Computed values

We ran RPBE on the Σ3 (112)[1-10] symmetric tilt grain boundary in CsCl-type IrAl (pulled along its normal at 0 K with the lateral lattice held, 40-site bicrystal 4.2 Å across at its narrowest with boundaries 12 Å apart, 450 eV cutoff) (remark: not checked against measurements; usually a few % past an instability) and found that its theoretical tensile strength (peak normal stress) is 26.1 GPa.

We ran HSE06 on r2SCAN geometries on an ordered alloy with Cd on 1 of 8 In sites in indium phosphide (F-43m) (neutral In7CdP8 cell of symmetry F-43m, in tension along [111], other stresses relaxed) (remark: not checked against measurements; a rough estimate, from a coarse k-mesh; earlier instabilities weren't tested) and found that its theoretical tensile strength (estimated at the strain of the r2SCAN stress peak) is 12.7 GPa.

We ran PBEsol on an ordered alloy with Mn on 1 of 16 Ru sites in ruthenium (P6_3/mmc) (neutral Ru15Mn cell of symmetry P-6m2, in tension along [0001], other stresses relaxed) (remark: not checked against measurements; earlier instabilities weren't tested; the pure host has one before its peak) and found that its ideal strength in tension (first peak of the true stress vs. strain curve) is 41.3 GPa, its engineering strain corresponding to the ideal tensile strength is 11.1 % and its Δσ_ideal/σ_ideal(pure host) is -13.3 %.

We ran PBEsol on beryllium (P6_3/mmc) (in tension along [0001], other stresses relaxed) (remark: the same calculation in r2SCAN missed its lab check) and found that its ideal strength in tension (first peak of the true stress vs. strain curve) is 23.8 GPa.

We ran r2SCAN on gallium antimonide (F-43m) (under a constant hydrostatic pressure of 4 GPa, in tension along [111], other stresses relaxed, stress and strain counted from the hydrostatic state) (remark: not checked against measurements) and found that its ideal strength in tension (first peak of the true stress vs. strain curve) is 14.6 GPa and its engineering strain corresponding to the ideal tensile strength is 20 %.

When tantalum trialuminide (I4/mmm) (D022 structure, in tension along [101], other stresses relaxed) is calculated with r2SCAN (remark: this method missed its lab check), the ideal strength in tension (first peak of the true stress vs. strain curve) is 21.2 GPa and the ideal strength to Young's modulus ratio is 0.076.

When the Σ3 (112)[1-10] symmetric tilt grain boundary in CsCl-type NiAl (pulled along its normal at 0 K with the lateral lattice held, 44-site bicrystal 4.0 Å across at its narrowest with boundaries 13 Å apart, 450 eV cutoff) is calculated with PBEsol (remark: not checked against measurements; usually a few % past an instability), the theoretical tensile strength (peak normal stress) is 23.5 GPa.

We ran RPBE on hafnium oxide (Pca2_1) (polar orthorhombic structure, axes b < c < a, in tension along [001], other stresses relaxed) (remark: the same calculation in r2SCAN missed its lab check; the functionals may not fail in the same way; the crystal gives way abruptly) and found that its ideal strength in tension (first peak of the true stress vs. strain curve) is 15.0 GPa.

When indium arsenide (F-43m) (in tension along [221], other stresses relaxed) is calculated with PBEsol (remark: the same calculation in r2SCAN missed its lab check), the ideal strength in tension (first peak of the true stress vs. strain curve) is 9.28 GPa.

When NbAl3 (I4/mmm) (D022 structure, under a constant hydrostatic tension of 2 GPa, in tension along [001], other stresses relaxed, stress and strain counted from the hydrostatic state) is calculated with RPBE (remark: not checked against measurements; in r2SCAN an instability sets in before the peak), the ideal strength in tension (first peak of the true stress vs. strain curve) is 26.0 GPa and the engineering strain corresponding to the ideal tensile strength is 22.5 %.

We ran r2SCAN on barium stannate (Pm-3m) (cubic perovskite structure, in tension along [100], other stresses relaxed) (remark: this method missed its lab check; in r2SCAN an instability sets in before the peak) and found that its ideal strength in tension (first peak of the true stress vs. strain curve) is 20.3 GPa and its ideal strength to Young's modulus ratio is 0.081.

We ran r2SCAN on ideal, defect-free fcc Ag (pulled normal to (111) at 0 K with the lateral lattice held and no shear, in its smallest cell, which allows no slip) (remark: not checked against measurements) and found that its theoretical tensile strength (peak normal stress) is 13.0 GPa.

We ran PBEsol on SiC (P63mc) (wurtzite structure, in tension along [0001], other stresses relaxed) (remark: the same calculation in r2SCAN missed its lab check) and found that its ideal strength in tension (first peak of the true stress vs. strain curve) is 48.2 GPa.

We ran PBEsol on ruthenium aluminide (Pm-3m) (in tension along [210], other stresses relaxed) (remark: the same calculation in r2SCAN missed its lab check; in r2SCAN an instability sets in before the peak) and found that its ideal strength in tension (first peak of the true stress vs. strain curve) is 28.4 GPa.

We ran RPBE on Al3Sc (Pm-3m) (L12 structure, under a constant hydrostatic tension of 2 GPa, in tension along [100], other stresses relaxed, stress and strain counted from the hydrostatic state) (remark: not checked against measurements; in r2SCAN an instability sets in before the peak) and found that its ideal strength in tension (first peak of the true stress vs. strain curve) is 14.3 GPa and its engineering strain corresponding to the ideal tensile strength is 27.5 %.

When iron monoaluminide (Pm-3m) (in tension along [100], other stresses relaxed) is calculated with RPBE (remark: the same calculation in r2SCAN missed its lab check; in r2SCAN an instability sets in before the peak), the ideal strength in tension (first peak of the true stress vs. strain curve) is 16.1 GPa.